Task: estimate the HISS result for a Si dangling bond (backed by two Si and one O) with added H near the interface of La-doped HfO2/SiO2 on Si(001) (0.4 Å deep in Si, interface 4, bottom Si(001)/SiO$_{2}$ interface) (remark: one site in one model; shallow levels aren't counted; a lower structure may be missing).
Answer: charge state stable for all Fermi levels in the Si band gap 0.00 e

Q: What does HSE06 give for a Si dangling bond (backed by three Si) with added H near the interface of Si2N2O on Si(001) (1.0 Å into the Si from interface 2) (remark: one site in one model; shallow levels aren't counted; a lower structure may be missing)?
A: The charge state stable for all Fermi levels in the Si band gap is 0.00 e.

Q: What does HSE06 give for the Cl-decorated Si dangling-bond defect (two Si-Si back bonds, one Si-O back bond) close to the Si(001)-Al$_{2}$O$_{3}$ interface (0.6 Å deep in Si, interface 2, bottom Si(001)/Al$_{2}$O$_{3}$ interface) (remark: one site in one model; shallow levels aren't counted; a lower structure may be missing)?
A: The charge state stable for all Fermi levels in the Si band gap is 0.00 e.

Task: estimate the r2SCAN result for a regular Si-Si bond with added 2 H near the interface of SiO2 on Si(001) (0.2 Å into the a-SiO$_{2}$ from interface 2) (remark: one site in one model; shallow levels aren't counted).
Answer: charge state stable for all Fermi levels in the Si band gap 0.00 e

Q: What does HSE06 give for a Si dangling bond (backed by two Si and one O) with P in place of the Si near the interface of HfO2 on Si(001) (0.6 Å into the Si from interface 2, the lower (001) face of Si against HfO2) (remark: one site in one model; shallow levels aren't counted)?
A: The charge state stable for all Fermi levels in the Si band gap is 0.00 e.

Task: estimate the HSE06 result for an O vacancy near the interface of Hf$_{0.5}$Zr$_{0.5}$O$_{2}$/SiO$_{2}$ on the Si(001) substrate (0.8 Å into the amorphous SiO2 from interface 3, the second interface of SiO2 with Hf0.5Zr0.5O2, at a site bonded to 1 Hf + 1 Si + 1 Zr) (remark: one site in one model; shallow levels aren't counted; the defect moves or rebonds away from this site).
Answer: charge state stable for all Fermi levels in the Si band gap 0.00 e

Task: estimate the HISS result for interstitial O near the interface of Si4O5N2 on Si(001) (1.0 Å into the Si from interface 2, bonded to 2 Si at charge 0) (remark: one site in one model; shallow levels aren't counted).
Answer: charge state stable for all Fermi levels in the Si band gap 0.00 e

Task: estimate the HISS result for a dangling bond on nitrogen bridging two silicon atoms, with hydrogen introduced, near the interface of a Si$_{3}$N$_{4}$ film on (001)-oriented Si (1.4 Å into the a-Si$_{3}$N$_{4}$ from interface 2) (remark: one site in one model; shallow levels aren't counted; a lower structure may be missing).
Answer: charge state stable for all Fermi levels in the Si band gap 0.00 e

Task: estimate the TASK result for an O vacancy near the interface of ZrO2/SiO2 on Si(001) (0.1 Å into the amorphous SiO2 from interface 1, the upper (001) face of Si against SiO2, at a site bonded to 2 Si) (remark: one site in one model; shallow levels aren't counted).
Answer: charge state stable for all Fermi levels in the Si band gap 0.00 e